Computed values

- AlBGa2Sb4 in Cm: MACE-MPA-0 (machine-learned potential) bulk elastic modulus 56 GPa
- face-centered cubic platinum: DFT (LDA) bulk elastic modulus 303 GPa; vs expt.: bulk modulus = 278.3 GPa (298 K, isothermal)
- Co2RuSi6 in P-3m1: MACE-MPA-0 (machine-learned potential) bulk elastic modulus 173 GPa
- AlSe4Ta4Te4 in F-43m: PET-MAD-S 1.6 (machine-learned potential) bulk elastic modulus 55 GPa